Calculated properties

## clean Cu(111) surface after addition of 4.6 F/nm², recoil ejection of Cu from the surface, θ = 0° kick along the outward normal to Cu, 5.57 eV, anchored by 9 Cu-Cu and 1 Cu-F bonds, 1.45 Å below the highest atom, 0.66 nm² cell, 0 K, single trajectory
r²SCAN molecular dynamics results
remark: may be off, as the trajectory didn't conserve energy well
greatest force pulling the Cu back: 1.97 eV/Å
rise of the Cu at the greatest force: 0.75 Å
angle of its flight from the normal (as the Cu comes clear): 24 degrees
kinetic energy of its lateral motion (as the Cu comes clear): 0.10 eV
kinetic energy of the slab (as the Cu comes clear): 0.56 eV
largest displacement in the slab (as the Cu comes clear): 0.26 Å